Simulation summary

formula	space group	functional	remark	E_f [eV per atom]
Pt2Zr3HfN2	P3m1	optB88-vdW	doubtful: it includes the strain energy of another functional's geometry	-1.35
TaW2MoP4	P-6m2	PET-OMat-S (machine-learned potential)	-	-0.60
SrAuPtSi2	I-4m2	WC	-	-0.69
ZrLiNO	Pmmn	DFT (r2SCAN)	-	-2.37
MoTa2ZrB4	Pmm2	DFT-PBEsol	-	-0.77
Cu3AgPt	R3m	DFT (LDA)	doubtful: it includes the strain energy of another functional's geometry	0.04
MoTiW2Te8	Pmm2	DFT (LDA)	doubtful: it includes the strain energy of another functional's geometry	-0.23
Sn2Ir3Ti3Li3Si	Imm2	DFT (LDA)	-	-0.79
PbCdF6	R-3	vdW-DF-cx	doubtful: it includes the strain energy of another functional's geometry	-2.03
Ta2Ti	I4/mmm	PET-MAD-S 1.6 (machine-learned potential)	-	0.05
Ga3Y4Si	Cm	DFT-PBEsol	doubtful: it relaxed to a cell whose proportions differ from the given one's by over 8%	-0.77
Nb2SSe3	P3m1	HSE06+D3(BJ)	-	-1.04